Computed values

* ZnCdHg3STe4 in Cm, No. 8: DFT (PBEsol) Hill-averaged shear modulus GH 15.85 GPa, Young's modulus (Voigt–Reuss–Hill average) 42.64 GPa, Γ-point frequency of the computational cell's topmost phonon branch 260.1 1/cm, alloy formation enthalpy from the Cm parent compounds Cd2Hg3STe4 and Zn2Hg3STe4 2.182 meV atom⁻¹, Poisson's ratio (Hill) 0.345, polycrystalline longitudinal elastic wave velocity vl 3.076 km/s
* Rb3K2AgBiSb in R3m: revPBE0 Hill-averaged shear modulus GH 6.19 GPa, Young's modulus (Voigt–Reuss–Hill average) 16.00 GPa, Γ-point frequency of the computational cell's topmost phonon branch 163.4 1/cm, alloy formation enthalpy from the R-3m parent compounds Rb3K2AgSb2 and Rb3K2AgBi2 0.775 meV atom⁻¹, Poisson's ratio (Hill) 0.293, polycrystalline longitudinal elastic wave velocity vl 2.373 km/s
* NbVSe5 in C2: PET-OMat-S (machine-learned potential) Hill-averaged shear modulus GH 26.23 GPa, Young's modulus (Voigt–Reuss–Hill average) 66.47 GPa, Γ-point frequency of the computational cell's topmost phonon branch 255.8 1/cm, Poisson's ratio (Hill) 0.267, polycrystalline longitudinal elastic wave velocity vl 3.833 km/s, polycrystalline transverse sound velocity 2.160 km/s
* PbPtS3Se in C2/m, No. 12: DFT (PBEsol) Hill-averaged shear modulus GH 21.06 GPa, Young's modulus (Voigt–Reuss–Hill average) 52.60 GPa, Poisson's ratio (Hill) 0.249, polycrystalline longitudinal elastic wave velocity vl 3.090 km/s, polycrystalline transverse sound velocity 1.787 km/s, Debye temperature from elastic constants 204.1 K
* Ba2Tl2O5 in Ima2, No. 46: MACE-MPA-0 (machine-learned potential) Hill-averaged shear modulus GH 27.61 GPa, Young's modulus (Voigt–Reuss–Hill average) 73.49 GPa, Poisson's ratio (Hill) 0.331, polycrystalline longitudinal elastic wave velocity vl 3.835 km/s, polycrystalline transverse sound velocity 1.927 km/s, Debye temperature from elastic constants 241.4 K
* Au2GeS3 in Cc: MACE-MPA-0 (machine-learned potential) Hill-averaged shear modulus GH 8.48 GPa, Young's modulus (Voigt–Reuss–Hill average) 22.54 GPa, Poisson's ratio (Hill) 0.329, polycrystalline longitudinal elastic wave velocity vl 2.283 km/s, polycrystalline transverse sound velocity 1.153 km/s, Debye temperature from elastic constants 132.7 K
* Ti8Pb3Ge in Imm2: MACE-MPA-0 (machine-learned potential) Hill-averaged shear modulus GH 47.97 GPa, Young's modulus (Voigt–Reuss–Hill average) 127.5 GPa, Γ-point frequency of the computational cell's topmost phonon branch 255.8 1/cm, alloy formation enthalpy from the P63/mmc parent compounds Ti2Ge and Ti2Pb 2.832 meV atom⁻¹, Poisson's ratio (Hill) 0.329, polycrystalline longitudinal elastic wave velocity vl 4.805 km/s
* hcp Mg in P63/mmc, No. 194: PET-OMAD-S (machine-learned potential) Hill-averaged shear modulus GH 19.65 GPa, Young's modulus (Voigt–Reuss–Hill average) 49.76 GPa, elastic stiffness coefficient c11 62.88 GPa, elastic stiffness coefficient c12 25.17 GPa, elastic stiffness coefficient c13 18.91 GPa, elastic stiffness coefficient c33 67.65 GPa; vs experiment: shear modulus = 16.5 GPa (hcp), Young's modulus = 45 GPa (hexagonal), C11 = 59.7 GPa (hexagonal, single crystal, 293 K, ultrasonic), C12 = 26.1 GPa (hcp), C13 = 21.8 GPa (hexagonal, single crystal, 298 K), C33 = 61.35 GPa (hcp, single crystal, 298 K, adiabatic)
* CaCu2SiSe2Te2 in C2, No. 5: PET-MAD-S 1.6 (machine-learned potential) Hill-averaged shear modulus GH 13.39 GPa, Young's modulus (Voigt–Reuss–Hill average) 35.06 GPa, Poisson's ratio (Hill) 0.309, polycrystalline longitudinal elastic wave velocity vl 3.144 km/s, polycrystalline transverse sound velocity 1.653 km/s, Debye temperature from elastic constants 186.3 K
* InGaAl2P2Sb2 in P2, No. 3: DFT (PBEsol) Hill-averaged shear modulus GH 32.61 GPa, Young's modulus (Voigt–Reuss–Hill average) 83.35 GPa, Γ-point frequency of the computational cell's topmost phonon branch 376.8 1/cm, alloy formation enthalpy from the P2221 parent compounds InAlPSb and GaAlPSb 5.664 meV atom⁻¹, Poisson's ratio (Hill) 0.278, calculated Vickers hardness (empirical relation) 4.924 GPa
* TaRhPt in Imm2, No. 44: PET-OMAD-S (machine-learned potential) Hill-averaged shear modulus GH 89.48 GPa, Young's modulus (Voigt–Reuss–Hill average) 240.2 GPa, Poisson's ratio (Hill) 0.342, polycrystalline longitudinal elastic wave velocity vl 4.627 km/s, polycrystalline transverse sound velocity 2.265 km/s, Debye temperature from elastic constants 305.8 K
* GaIn3As2PSb in Cm, No. 8: PET-OMat-S (machine-learned potential) Hill-averaged shear modulus GH 26.62 GPa, Young's modulus (Voigt–Reuss–Hill average) 67.60 GPa, Poisson's ratio (Hill) 0.270, calculated Vickers hardness (empirical relation) 4.019 GPa, polycrystalline longitudinal elastic wave velocity vl 4.050 km/s, polycrystalline transverse sound velocity 2.274 km/s
* BaTl2As2 in R-3m: MACE-MPA-0 (machine-learned potential) Hill-averaged shear modulus GH 13.41 GPa, Young's modulus (Voigt–Reuss–Hill average) 34.75 GPa, elastic stiffness coefficient c11 49.47 GPa, elastic stiffness coefficient c12 12.60 GPa, elastic stiffness coefficient c13 20.74 GPa, elastic stiffness coefficient c33 48.68 GPa
* Bi4As2TeSe3 in Cm, No. 8: MACE-MPA-0 (machine-learned potential) Hill-averaged shear modulus GH 12.80 GPa, Young's modulus (Voigt–Reuss–Hill average) 32.63 GPa, Poisson's ratio (Hill) 0.274, polycrystalline longitudinal elastic wave velocity vl 2.353 km/s, polycrystalline transverse sound velocity 1.312 km/s, Debye temperature from elastic constants 139.8 K
* BaPt2Cu4 in I4/mmm, No. 139: MACE-MPA-0 (machine-learned potential) Hill-averaged shear modulus GH 33.44 GPa, Young's modulus (Voigt–Reuss–Hill average) 90.46 GPa, elastic stiffness coefficient c11 144.2 GPa, elastic stiffness coefficient c12 89.39 GPa, elastic stiffness coefficient c13 63.77 GPa, elastic stiffness coefficient c33 201.1 GPa
* NbTaW2Si2 in Fmm2: MACE-MPA-0 (machine-learned potential) Hill-averaged shear modulus GH 110.3 GPa, Young's modulus (Voigt–Reuss–Hill average) 290.7 GPa, Poisson's ratio (Hill) 0.317, polycrystalline longitudinal elastic wave velocity vl 5.668 km/s, polycrystalline transverse sound velocity 2.932 km/s, Debye temperature from elastic constants 395.8 K